According to r²SCAN+rVV10, B4 Al<sub>0.67</sub>Sc<sub>0.33</sub>N with 2.08% As occupancy of the anion site (cell and ions relaxed to zero stress, single Al<sub>32</sub>Sc<sub>16</sub>N<sub>47</sub>As SQS cell) has an effective CN of As of 4.1 and an average first-shell bond length of As of 2.383 angstrom.